Formula, Case, Method, Remark, "ΔEB(Ta 4f) relative to TaF5 vapor (solid referred to the Fermi level, vapor to the vacuum level) [eV]", "EB(Ta 4f) − mean EB(Ta 4f, electrode interior) [eV]"
amorphous HfO2 sandwiched between TaN(001) electrodes with 4.8 additional O atoms/nm², Ta atom (bonded to 6 N at 2.14 to 2.32 Å and 1 Ta at 2.75 Å; 2.3 Å into the electrode from the electrode's outer plane) in a stack, r2SCAN ΔSCF, "atoms' shifts narrowly missed their lab check; one small model of the interface; the stack has a lower, rebuilt form", -11.94, -0.08